Computed values

compound & symmetry & theory & zero-frequency electronic refractive index & high-frequency dielectric constant & optical constant n at 589 nm & double refraction at long wavelengths & Δn(589 nm) & Abbe number \\
\hline
magnesium nickel manganese oxide (Mg14NiMnO16) & P4/mmm & r2SCAN+U shifted to the HSE06 gap & 1.73 & 2.99 & 1.75 & 0.013 & 0.015 & 56 \\